r2SCAN run on BeGa2O4 [R-3] finished: average volume per atom = 11.2 Å³ per atom